{"compound": "Rb2Pu2TiS6", "space_group": "C2/m", "method": "r2SCAN+rVV10", "valence band edge splitting ΔE_v between spin channels [eV]": 1.64, "E_CBM(opposite spin) − E_CBM [eV]": 0.41}
{"compound": "MoRbH₂Cl₈", "space_group": "P1̄, No. 2", "method": "r2SCAN+U+rVV10", "valence band edge splitting ΔE_v between spin channels [eV]": 0.48, "E_CBM(opposite spin) − E_CBM [eV]": 0.79}